Calculated properties

* F6 Sr1 Zr1 (space group Cmme): r2SCAN, with faces that a learned potential relaxed and DFT didn't formation energy of a 5 nm nanoparticle from MLIP-relaxed slabs (no DFT relaxation) -4.102 eV per atom
* B1 H1 Zr1 (space group R-3m): PBEsol, with faces that a learned potential relaxed and DFT didn't formation energy of a 5 nm nanoparticle from MLIP-relaxed slabs (no DFT relaxation) -0.702 eV per atom
* F1 Ho1 O1 (space group R-3m): r2SCAN, with faces that a learned potential relaxed and DFT didn't formation energy of a 5 nm nanoparticle from MLIP-relaxed slabs (no DFT relaxation) -4.166 eV per atom
* Eu1 F3 (space group P63/m): r2SCAN, with faces that a learned potential relaxed and DFT didn't formation energy of a 5 nm nanoparticle from MLIP-relaxed slabs (no DFT relaxation) -3.901 eV per atom
* EuZnAsF (space group P4/nmm): r2SCAN, with faces that a learned potential relaxed and DFT didn't formation energy of a 5 nm nanoparticle from MLIP-relaxed slabs (no DFT relaxation) -1.956 eV per atom
* Ti2ZnN MAX phase: r2SCAN, with faces that a learned potential relaxed and DFT didn't formation energy of a 5 nm nanoparticle from MLIP-relaxed slabs (no DFT relaxation) -0.906 eV per atom
* LaYSiCl (space group P3m1), face: (0 0 1): PBE, with faces that a learned potential relaxed and DFT didn't formation energy of a 5 nm nanoparticle from MLIP-relaxed slabs (no DFT relaxation) -0.958 eV per atom
* H3 I1 Sr2 (space group P-3m1), face: (0 0 1): r2SCAN, with faces that a learned potential relaxed and DFT didn't formation energy of a 5 nm nanoparticle from MLIP-relaxed slabs (no DFT relaxation) -0.937 eV per atom
* Br1 Gd1 O1 (space group P-6m2), face: (0 0 1): r2SCAN, with faces that a learned potential relaxed and DFT didn't formation energy of a 5 nm nanoparticle from MLIP-relaxed slabs (no DFT relaxation) -2.831 eV per atom
* Ba1 F6 Pt1 (space group R-3): r2SCAN, with faces that a learned potential relaxed and DFT didn't formation energy of a 5 nm nanoparticle from MLIP-relaxed slabs (no DFT relaxation) -2.616 eV per atom
* AgHg (space group P-3m1), face: (0 0 1): r2SCAN, with faces that a learned potential relaxed and DFT didn't formation energy of a 5 nm nanoparticle from MLIP-relaxed slabs (no DFT relaxation) 0.177 eV per atom
* Pb1 Pt1 S2 (space group P4bm): PBEsol, with faces that a learned potential relaxed and DFT didn't formation energy of a 5 nm nanoparticle from MLIP-relaxed slabs (no DFT relaxation) -0.299 eV per atom
* Ruddlesden-Popper Eu2TiO4: r2SCAN, with faces that a learned potential relaxed and DFT didn't formation energy of a 5 nm nanoparticle from MLIP-relaxed slabs (no DFT relaxation) -3.241 eV per atom
* Tb5Al4C6H2 (space group R-3m): r2SCAN, with faces that a learned potential relaxed and DFT didn't formation energy of a 5 nm nanoparticle from MLIP-relaxed slabs (no DFT relaxation) -0.368 eV per atom
* Nd1 S3 Tm1 (space group Cmcm): r2SCAN, with faces that a learned potential relaxed and DFT didn't formation energy of a 5 nm nanoparticle from MLIP-relaxed slabs (no DFT relaxation) -2.258 eV per atom
* La2O2Se (space group P-3m1): r2SCAN, with faces that a learned potential relaxed and DFT didn't formation energy of a 5 nm nanoparticle from MLIP-relaxed slabs (no DFT relaxation) -3.253 eV per atom